Calculated properties

An Al_B center in Pt₂Rh₄Sc₂B (I4/mmm) (on 1 of 4 sublattice sites) was studied in DFT-HSE06, where its substitution energy E_sub equals 2.17 eV.